We ran DFT (r2SCAN) on BaSnF4 [Amm2] and found that its F 2p orbital occupancy per atom is 5.7 and its VBM-referenced center of mass of the occupied F 2p partial DOS is -3.91 eV.
When Sc2CuGa3 [Pmm2] is calculated with DFT (r2SCAN), the Ga 4p orbital occupancy per atom is 2.5 and the gallium 4p band centre (filled states only, Fermi level at zero) is -3.12 eV.
We ran DFT (r2SCAN) on La2O2(CN2) [P-3m1] and found that its La 5d orbital occupancy per atom is 1.2, its VBM-referenced center of mass of the occupied La 5d partial DOS is -2.31 eV, its La 4f orbital occupancy per atom is 0.2, its VBM-referenced center of mass of the occupied La 4f partial DOS is -1.35 eV, its C 2p orbital occupancy per atom is 1.9 and its VBM-referenced center of mass of the occupied C 2p partial DOS is -4.30 eV.
We ran r²SCAN+rVV10 on Ag2GaGeSe4 [I-4] and found that its Ag 4d orbital occupancy per atom is 9.8, its silver 4d band centre (filled states only, Fermi level at zero) is -4.32 eV, its Ga 4s orbital occupancy per atom is 1.1, its gallium 4s band centre (filled states only, Fermi level at zero) is -8.53 eV, its Ga 4p orbital occupancy per atom is 1.7 and its Ge 4s orbital occupancy per atom is 1.7.
When Tl2GeSe2S [C2/m] is calculated with r²SCAN+rVV10, the Tl 6s orbital occupancy per atom is 1.9, the VBM-referenced center of mass of the occupied Tl 6s partial DOS is -4.35 eV, the Tl 6p orbital occupancy per atom is 0.9, the Ge 4s orbital occupancy per atom is 1.2, the VBM-referenced center of mass of the occupied Ge 4s partial DOS is -9.80 eV and the Ge 4p orbital occupancy per atom is 2.2.
We ran DFT (r2SCAN) on Y2Ir2ZnAl [Ibam] and found that its Y 4d orbital occupancy per atom is 2.0, its yttrium 4d band centre (filled states only, Fermi level at zero) is -2.46 eV, its Ir 5d orbital occupancy per atom is 8.3, its iridium 5d band centre (filled states only, Fermi level at zero) is -2.68 eV, its Zn 3d orbital occupancy per atom is 9.9 and its zinc 3d band centre (filled states only, Fermi level at zero) is -7.40 eV.
We ran DFT (r2SCAN) on BaRh(BO3)2 [R-3] and found that its Ba 5p orbital occupancy per atom is 5.9, its VBM-referenced center of mass of the occupied Ba 5p partial DOS is -11.17 eV, its Rh 4d orbital occupancy per atom is 6.9, its VBM-referenced center of mass of the occupied Rh 4d partial DOS is -3.12 eV, its B 2p orbital occupancy per atom is 1.0 and its VBM-referenced center of mass of the occupied B 2p partial DOS is -5.33 eV.
We ran r²SCAN+rVV10 on Pb(IO3)2 (lead diiodate) [Pbcn] and found that its Pb 6s orbital occupancy per atom is 1.9, its VBM-referenced center of mass of the occupied Pb 6s partial DOS is -4.96 eV, its Pb 6p orbital occupancy per atom is 0.9, its VBM-referenced center of mass of the occupied Pb 6p partial DOS is -3.28 eV, its I 5p orbital occupancy per atom is 2.2 and its VBM-referenced center of mass of the occupied I 5p partial DOS is -5.18 eV.
We ran r²SCAN+U on MgTiSn(PO4)3 [R3c] and found that its Ti 3d orbital occupancy per atom is 2.1, its VBM-referenced center of mass of the occupied Ti 3d partial DOS is -3.48 eV, its Sn 5s orbital occupancy per atom is 0.6, its VBM-referenced center of mass of the occupied Sn 5s partial DOS is -11.12 eV, its Sn 5p orbital occupancy per atom is 0.9 and its VBM-referenced center of mass of the occupied Sn 5p partial DOS is -8.47 eV.
When C20H22B2N2O14 [P-1] is calculated with r²SCAN+rVV10, the O 2p orbital occupancy per atom is 4.8, the VBM-referenced center of mass of the occupied O 2p partial DOS is -3.15 eV, the N 2p orbital occupancy per atom is 3.5 and the VBM-referenced center of mass of the occupied N 2p partial DOS is -6.12 eV.
We ran r²SCAN+rVV10 on C19H11Br2NO [P-1] and found that its N 2p orbital occupancy per atom is 3.3, its VBM-referenced center of mass of the occupied N 2p partial DOS is -6.18 eV, its Br 4p orbital occupancy per atom is 5.0 and its VBM-referenced center of mass of the occupied Br 4p partial DOS is -2.56 eV.
When Cd3AsI3 [Pm] is calculated with r²SCAN+rVV10, the Cd 4d orbital occupancy per atom is 10, the VBM-referenced center of mass of the occupied Cd 4d partial DOS is -8.28 eV, the As 4s orbital occupancy per atom is 1.8, the VBM-referenced center of mass of the occupied As 4s partial DOS is -10.03 eV, the As 4p orbital occupancy per atom is 4.6 and the VBM-referenced center of mass of the occupied As 4p partial DOS is -1.49 eV.
When La2CoZnC [P4/mmm] is calculated with DFT (r2SCAN), the Zn 3d orbital occupancy per atom is 9.9, the zinc 3d band centre (filled states only, Fermi level at zero) is -7.31 eV, the C 2p orbital occupancy per atom is 3.3 and the carbon 2p band centre (filled states only, Fermi level at zero) is -3.04 eV.
When CsPuGeSe4 [P-1] is calculated with r²SCAN+rVV10, the Cs 5p orbital occupancy per atom is 6.0, the VBM-referenced center of mass of the occupied Cs 5p partial DOS is -8.57 eV, the Pu 6d orbital occupancy per atom is 1.9, the Pu 5f orbital occupancy per atom is 5.3, the VBM-referenced center of mass of the occupied Pu 5f partial DOS is -0.71 eV and the Ge 4s orbital occupancy per atom is 1.2.
When InAsSe3 [C2/m] is calculated with r²SCAN+rVV10, the Se 4p orbital occupancy per atom is 4.4 and the VBM-referenced center of mass of the occupied Se 4p partial DOS is -2.58 eV.
When LaY2Au6 [Immm] is calculated with DFT (r2SCAN), the Au 5d orbital occupancy per atom is 9.6 and the gold 5d band centre (filled states only, Fermi level at zero) is -4.77 eV.
When Tb2CoGe2 [C2/m] is calculated with DFT (r2SCAN), the Ge 4p orbital occupancy per atom is 3.0 and the germanium 4p band centre (filled states only, Fermi level at zero) is -2.73 eV.
We ran DFT (r2SCAN) on LaMg5Cu2 [Immm] and found that its La 5d orbital occupancy per atom is 2.7, its lanthanum 5d band centre (filled states only, Fermi level at zero) is -1.44 eV, its La 4f orbital occupancy per atom is 0.1, its lanthanum 4f band centre (filled states only, Fermi level at zero) is -1.19 eV, its Cu 3d orbital occupancy per atom is 9.8 and its copper 3d band centre (filled states only, Fermi level at zero) is -3.12 eV.
When Ba2Cd2As3 [C2/m] is calculated with r²SCAN+rVV10, the As 4p orbital occupancy per atom is 4.6 and the VBM-referenced center of mass of the occupied As 4p partial DOS is -2.23 eV.
When Zr2Ni6Zn [C2/m] is calculated with DFT (r2SCAN), the Zr 4d orbital occupancy per atom is 3.2, the zirconium 4d band centre (filled states only, Fermi level at zero) is -2.61 eV, the Ni 3d orbital occupancy per atom is 8.9, the nickel 3d band centre (filled states only, Fermi level at zero) is -1.99 eV, the Zn 3d orbital occupancy per atom is 9.9 and the zinc 3d band centre (filled states only, Fermi level at zero) is -7.59 eV.
When YIrAl [Pnma] is calculated with DFT (r2SCAN), the Y 4d orbital occupancy per atom is 2.0, the yttrium 4d band centre (filled states only, Fermi level at zero) is -2.71 eV, the Ir 5d orbital occupancy per atom is 8.2, the iridium 5d band centre (filled states only, Fermi level at zero) is -2.73 eV, the Al 3p orbital occupancy per atom is 2.1 and the aluminum 3p band centre (filled states only, Fermi level at zero) is -3.21 eV.
When Y2PdPtAl4 [Amm2] is calculated with DFT (r2SCAN), the Y 4d orbital occupancy per atom is 2.1, the yttrium 4d band centre (filled states only, Fermi level at zero) is -2.30 eV, the Pd 4d orbital occupancy per atom is 9.3, the palladium 4d band centre (filled states only, Fermi level at zero) is -3.96 eV, the Pt 5d orbital occupancy per atom is 9.0 and the platinum 5d band centre (filled states only, Fermi level at zero) is -4.11 eV.
We ran DFT (r2SCAN) on Ti2V2Mo [C2/m] and found that its Ti 3d orbital occupancy per atom is 2.9, its titanium 3d band centre (filled states only, Fermi level at zero) is -1.34 eV, its V 3d orbital occupancy per atom is 3.9, its vanadium 3d band centre (filled states only, Fermi level at zero) is -1.36 eV, its Mo 4d orbital occupancy per atom is 5.6 and its molybdenum 4d band centre (filled states only, Fermi level at zero) is -2.03 eV.
We ran DFT (r2SCAN) on Ti4Mo3Cu [Pmmm] and found that its Ti 3d orbital occupancy per atom is 2.9, its titanium 3d band centre (filled states only, Fermi level at zero) is -1.53 eV, its Mo 4d orbital occupancy per atom is 5.5, its molybdenum 4d band centre (filled states only, Fermi level at zero) is -1.73 eV, its Cu 3d orbital occupancy per atom is 9.6 and its copper 3d band centre (filled states only, Fermi level at zero) is -3.48 eV.
We ran r²SCAN+rVV10 on Rb3Tl2Br5 [C2/m] and found that its Rb 4p orbital occupancy per atom is 6.0, its VBM-referenced center of mass of the occupied Rb 4p partial DOS is -9.56 eV, its Tl 6s orbital occupancy per atom is 2.0, its VBM-referenced center of mass of the occupied Tl 6s partial DOS is -3.40 eV, its Tl 6p orbital occupancy per atom is 0.8 and its Br 4p orbital occupancy per atom is 5.6.
We ran DFT (r2SCAN) on Ti8C3N3S2 [P-3m1] and found that its S 3p orbital occupancy per atom is 4.6 and its sulfur 3p band centre (filled states only, Fermi level at zero) is -5.45 eV.
When Ba2AuZn [Amm2] is calculated with DFT (r2SCAN), the Ba 5p orbital occupancy per atom is 6.0, the barium 5p band centre (filled states only, Fermi level at zero) is -14.38 eV, the Au 5d orbital occupancy per atom is 9.8, the gold 5d band centre (filled states only, Fermi level at zero) is -4.64 eV, the Zn 3d orbital occupancy per atom is 10 and the zinc 3d band centre (filled states only, Fermi level at zero) is -7.45 eV.
We ran DFT (r2SCAN) on Ca8Pd2Zn [Cm] and found that its Pd 4d orbital occupancy per atom is 9.7, its palladium 4d band centre (filled states only, Fermi level at zero) is -3.02 eV, its Zn 3d orbital occupancy per atom is 10 and its zinc 3d band centre (filled states only, Fermi level at zero) is -7.13 eV.
When Sr2MgAg4Al3 [P-4m2] is calculated with DFT (r2SCAN), the Ag 4d orbital occupancy per atom is 9.8, the silver 4d band centre (filled states only, Fermi level at zero) is -5.39 eV, the Al 3p orbital occupancy per atom is 2.8 and the aluminum 3p band centre (filled states only, Fermi level at zero) is -2.15 eV.
When ordered La2Mg0.5Zn2.5 [P4/mmm] is calculated with DFT (r2SCAN), the La 5d orbital occupancy per atom is 2.7, the lanthanum 5d band centre (filled states only, Fermi level at zero) is -1.57 eV, the La 4f orbital occupancy per atom is 0.2, the lanthanum 4f band centre (filled states only, Fermi level at zero) is -0.97 eV, the Zn 3d orbital occupancy per atom is 10 and the zinc 3d band centre (filled states only, Fermi level at zero) is -7.20 eV.
We ran r²SCAN+rVV10 on C2H12F6N2O6P2U2 [P-1] and found that its U 5f orbital occupancy per atom is 2.6, its VBM-referenced center of mass of the occupied U 5f partial DOS is -1.19 eV, its C 2p orbital occupancy per atom is 2.8, its VBM-referenced center of mass of the occupied C 2p partial DOS is -6.81 eV, its P 3p orbital occupancy per atom is 1.4 and its VBM-referenced center of mass of the occupied P 3p partial DOS is -7.40 eV.
We ran DFT (r2SCAN) on Mn5Rh6Sb [Immm] and found that its Mn 3d orbital occupancy per atom is 5.5, its manganese 3d band centre (filled states only, Fermi level at zero) is -2.57 eV, its Rh 4d orbital occupancy per atom is 8.5, its rhodium 4d band centre (filled states only, Fermi level at zero) is -2.51 eV, its Sb 5s orbital occupancy per atom is 1.5 and its antimony 5s band centre (filled states only, Fermi level at zero) is -10.81 eV.